compound & space group & case & theory & result \\
\hline
NbPdSi (niobium palladium silicide) & Pnma, #62 & +2% biaxial strain parallel to (001), zero out-of-plane strain & r2SCAN meta-GGA & average nearest-neighbor distance 2.526 Å; shortest Pd–neighbor distance in the first coordination shell 2.436 Å; first-shell Pd bond distance (max.) 2.549 Å \\
Mo$_2$SnSi (molybdenum tin silicide) & R3m, #160 & - & r2SCAN meta-GGA & D$_{calc}$ 8.442 g/cc; average nearest-neighbor distance 2.630 Å; lattice constant a 3.078 Å; lattice parameter c 24.36 Å; mean distance between the silicon site and the 6 closest atoms 2.562 Å \\